Computed values

Ba3Ru(CN)3 (P63/m) | r2SCAN | modulus of rigidity: 16.9 GPa | E-modulus: 45.4 GPa | Poisson ratio: 0.34 | crystallographic density Dx: 4.55 g/cc | bulk modulus B: 48.6 GPa | universal anisotropy: 2.1
YbGa2Se4 (Cccm) | r²SCAN+rVV10 | real permittivity ε′ at 633 nm: 7.9 | optical dielectric constant (imaginary part, 633 nm): 0.96
Y6C2PTe3 (C2/m) | r2SCAN | EF-referenced center of mass of the occupied Te 5s partial DOS: -11.97 eV | electron occupation of the 5p subshell per tellurium atom: 4.6 | EF-referenced center of mass of the occupied Te 5p partial DOS: -3.56 eV
Sc4Hf2C3S3 (C2/c) | r2SCAN | Sc 3d PDOS at EF (states/eV/Sc atom): 0.47 | Hf 5d PDOS at EF (states/eV/Hf atom): 0.51 | C 2p PDOS at EF (states/eV/C atom): 0.058 | S 3p PDOS at EF (states/eV/S atom): 0.044